Compound & Symmetry & Case & Method & Remark & Result & expt. \\
\hline
orthorhombic HgSnS$_3$ & No. 20 & temperature: 300, grain: 20 & Boltzmann equation in r2SCAN & - & mean lattice thermal conductivity at 300 K by the Boltzmann equation in r2SCAN 0.66 W/(m K); lattice thermal conductivity in its worst direction at 300 K by the Boltzmann equation in r2SCAN 0.53 W/(m K); ratio of the best direction's lattice thermal conductivity to the worst's at 300 K by the Boltzmann equation in r2SCAN 1.52; mean width of the phonons, as a share of their frequency, at 300 K by the Boltzmann equation in r2SCAN 3.75 %; share of the lattice thermal conductivity that is tunnelling between modes at 300 K by the Boltzmann equation in r2SCAN 12.85 %; mean lattice thermal conductivity in r2SCAN at 300 K in grains of 20 nm 0.403 W/(m K) & - \\
LaY5Cu4 & P4/m & (201) surface & r²SCAN & - & work function 3.25 eV & - \\
CuMg2O3 & Immm & - & r2SCAN+U & - & energy of formation -2.24 eV per atom & - \\
trigonal CdZn$_4$Te$_5$ & No. 156 & - & r2SCAN+rVV10 & - & density 5.73 g/cm³; energy above competing phases 18 meV/atom; cohesive energy 2.57 eV/atom & - \\
tetragonal BeHgGe$_2$As$_4$ & No. 82 & (100)-oriented surface & r²SCAN & - & ionization potential 5.05 eV & - \\
Tl2MoO4 & C2 & - & r2SCANh & - & energy of formation -1.65 eV per atom & - \\
cubic HfTe$_3$O$_8$ & No. 206 & - & HSE06 & - & energy of formation -1.64 eV per atom & - \\
ZnV3O8 & Iba2 & - & r2SCAN+U & - & energy of formation -2.27 eV per atom & - \\
tetragonal LaScPt & No. 129 & - & r2SCAN, with independent particles & - & film's extinction coefficient k at 193 nm 1.98; film's refractive index n at 193 nm 1.14; thickness for an optical density of 3 at 193 nm 56 nm & - \\
tetragonal BaAgO$_2$ & No. 123 & - & GGA-PBEsol & - & density 7.07 g/cm³; energy above competing phases 3 meV/atom; states at Fermi level 0.15 per eV per atom & - \\
orthorhombic Cu$_2$GeTe$_2$S & No. 44 & - & r2SCAN+rVV10 & - & energy of formation -0.16 eV per atom & - \\
hexagonal Nb$_3$S$_4$ & No. 176 & - & r²SCAN & - & bulk modulus 94 GPa & - \\
orthorhombic Ti$_3$CO$_2$ & No. 70 & (103)-oriented surface & r²SCAN & - & surface energy 1.47 J/m² & - \\
triclinic RuMo$_2$Se$_4$ & No. 2 & - & Boltzmann equation in r2SCAN+rVV10 & - & share of the lattice thermal conductivity that is tunnelling between modes at 300 K by the Boltzmann equation in r2SCAN 0.67 %; ratio of the best direction's lattice thermal conductivity to the worst's at 300 K by the Boltzmann equation in r2SCAN 1.24; lattice thermal conductivity in its worst direction at 300 K by the Boltzmann equation in r2SCAN 8.96 W/(m K); mean width of the phonons, as a share of their frequency, at 300 K by the Boltzmann equation in r2SCAN 0.48 %; mean lattice thermal conductivity at 300 K by the Boltzmann equation in r2SCAN 10.12 W/(m K); mean lattice thermal conductivity in r2SCAN with dispersion forces at 300 K in grains of 50 nm 3 W/(m K) & - \\
trigonal K$_2$Al$_2$Sb$_2$O$_7$ & No. 164 & - & r2SCAN0, of the electrons alone, at long wavelengths & - & birefringence 0.094; refractive index 1.684 & - \\
Zn2SiO4 & Pbca & - & r2SCANh & - & theoretical least direct gap 4.35 eV; density 4.62 g/cm³; energy above competing phases 47 meV/atom & Zn2SiO4 (rhombohedral, R-3): density = 4.2 g/cm³; Zn2SiO4 (willemite, R-3): band gap = 5.4 eV \\
tetragonal Sn$_2$GeO$_6$ & No. 136 & temperature: 300, mass of: Ge, mass: 47.9 & Boltzmann equation in the hybrid HSE06, with Ge's mass set to 47.9 & - & share of the lattice thermal conductivity that is tunnelling between modes at 300 K by the Boltzmann equation in HSE06, with one element's mass changed 1.44 %; share of the heat-carrying phonons' scattering that is by four-phonon collisions at 300 K by the Boltzmann equation in HSE06, with one element's mass changed 2.8 %; free path beyond which half of the heat is carried at 300 K by the Boltzmann equation in HSE06, with one element's mass changed 95.5 nm; lattice thermal conductivity along a at 300 K by the Boltzmann equation in HSE06, with one element's mass changed 27.03 W/(m K); lattice thermal conductivity along b at 300 K by the Boltzmann equation in HSE06, with one element's mass changed 27.03 W/(m K); lattice thermal conductivity along c at 300 K by the Boltzmann equation in HSE06, with one element's mass changed 31.74 W/(m K) & - \\
inverse spinel FeGa$_2$O$_4$ & No. 74 & - & r2SCAN+U & - & density 5.90 g/cm³; energy above competing phases 17 meV/atom & - \\
orthorhombic Na$_2$Sn$_3$O$_7$ & No. 62 & - & r2SCAN, harmonic & - & lowest optical phonon at Γ (negative if imaginary) by r2SCAN 11 cm⁻¹; highest phonon at Γ without the LO shift by r2SCAN 767 cm⁻¹; lowest phonon among the waves that double the cell (negative if imaginary) by r2SCAN 12 cm⁻¹; most imaginary phonon (negative, or 0 if there is none) by r2SCAN 0 cm⁻¹; top of the phonon spectrum by r2SCAN 769 cm⁻¹; mean phonon frequency by r2SCAN 336 cm⁻¹ & - \\
Sr3Ga2O6 & R-3 & - & HSEsol & - & theoretical least direct gap 4.46 eV; density 4.77 g/cm³; energy above competing phases 47 meV/atom & - \\
orthorhombic PaSc$_2$Fe & No. 63 & - & r²SCAN & - & ratio of the second-greatest to the greatest of the three principal plasma energies 0.91; share of sunlight that a flat surface absorbs 42 %; transmittance of daylight through a film 200 nm thick 0.00 %; plasmonic quality −ε1/ε2 at 555 nm 0.00; reflectance at 555 nm 54 %; contrast of the reflectance between polarisations at 555 nm 10 points & - \\
15R-zinc sulfide & - & (11-20)-oriented surface & r2SCAN+rVV10 & - & ionization potential 6.40 eV & ZnS (phase not stated): ionisation energy = 7.5 eV (photothreshold) \\
orthorhombic La$_2$WN$_3$ & No. 71 & - & Boltzmann equation in r2SCAN & without scattering by electrons; metallic, and in good metals electrons carry most of the heat; the lattice part leaves out scattering by electrons, so may be too high & ratio of the best direction's lattice thermal conductivity to the worst's at 300 K by the Boltzmann equation in r2SCAN 2.52; lattice thermal conductivity in its worst direction at 300 K by the Boltzmann equation in r2SCAN 4.32 W/(m K); mean lattice thermal conductivity in r2SCAN at 300 K 7.12 W/(m K) & - \\
monoclinic Ba$_4$Nb$_{25}$O$_{40}$ & No. 10 & wavelength: 633, thickness: 10 & GGA-PBEsol & - & least plasma energy over polarisations 1.46 eV; ratio of the second-greatest to the greatest of the three principal plasma energies 0.86; reflectance at 633 nm 39 %; plasmonic quality −ε1/ε2 at 633 nm 0.00; lightness L* 69; redness a* -4 & - \\